First-principles data

HSE06 on r2SCAN geometries predicts that an O vacancy holding one H (charge 0; as H on metal; the missing O was bonded to 1 Ga and 2 Zn; nearest metals Ga at 1.7 Å, Zn at 1.8 Å, Zn at 1.8 Å, In at 3.1 Å and Zn at 3.5 Å) in amorphous InGaZnO4 of low density (5.24 g/cm³) (remark: not checked against measurements; a learned potential made the glass; it may ionize in a larger cell; this form is never the stable one in HSE06) has a root-mean-square width of the entire electron spin resonance spectrum arising from indium, gallium and hydrogen hyperfine interactions of 67.9 mT, an rms EPR linewidth ΔB_rms (whole pattern, In, Ga and H hyperfine structure, top-contributing nucleus left out) of 48.5 mT and a spin delocalization (participation ratio, fraction of the ~170-atom cell) of 0.045.